Pb5S2Se3 in Immm
functional: PET-OMat-S (machine-learned potential)
remark: without LO-TO splitting
ω_max(Γ): 182 cm^-1

Ca2BaP2 in P-3m1
functional: HSE06 hybrid DFT
theoretical energy gap: 2.2 eV

Zn6AuPd2(10-10) surface in P-62m, 19.1 Å film
functional: TM
remark: doubtful: it includes the strain energy of another functional's geometry
surface formation energy: 1.6 J m-2

Al6Ni3CoRu2 in P3m1, neutral aluminum-on-nickel antisite (Al_Ni) (site 1 of 3), 36-atom cell
functional: r2SCAN meta-GGA
DOS within ~0.4 eV of EF: 0.376 states/eV per atom